Computed values

Task: estimate the DFT-HSE06 result for the S_O-Cuᵢ associate in m-hafnium(IV) oxide (charge 0, spin 1/2, on the O site with 3 Hf at a mean 2.08 Å, about C1 symmetry, nucleus: O with 4 Hf at 2.10 to 2.26 Å and 1 Cu at 2.31 Å, 2.31 Å from the atom with the most spin) (remark: this charge is never the stable one).
Answer: ¹⁷O isotropic hyperfine coupling constant -54.9 MHz, electron–nuclear dipolar coupling constant T for ¹⁷O (A∥ = A_iso + 2T) -10.5 MHz, ¹⁷O NQCC 1.33 MHz, quadrupole asymmetry parameter 0.14, net unpaired spin inside the atomic Voronoi polyhedron 0.079 electrons and site-projected net spin of s character (PAW sphere) 0.006 electrons

Task: estimate the DFT-HSE06 result for the Cl_O-La_Al associate in alpha-aluminum(III) oxide (charge 0, spin 1/2, about C1 symmetry, nucleus: O with 3 Al at 1.82 to 1.86 Å and 1 La at 2.17 Å, 2.17 Å from the atom with the most spin) (remark: this charge is never the stable one).
Answer: ¹⁷O isotropic hyperfine coupling constant -78.0 MHz, electron–nuclear dipolar coupling constant T for ¹⁷O (A∥ = A_iso + 2T) -5.91 MHz, ¹⁷O NQCC 3.51 MHz, quadrupole asymmetry parameter 0.54, net unpaired spin inside the atomic Voronoi polyhedron 0.069 electrons and site-projected net spin of s character (PAW sphere) 0.008 electrons

Task: estimate the r²SCAN on HSE06 geometries result for Ni_Zr in monoclinic zirconium(IV) oxide [No. 14] (charge 0, spin 1, about C1 symmetry, nucleus: O with 3 Zr at 2.05 to 2.20 Å, 4.08 Å from the atom with the most spin) (remark: a lower, rearranged state exists; in a test radical the isotropic part was over 25% off the all-electron value).
Answer: ¹⁷O isotropic hyperfine coupling constant -6.01 MHz and electron–nuclear dipolar coupling constant T for ¹⁷O (A∥ = A_iso + 2T) -4.82 MHz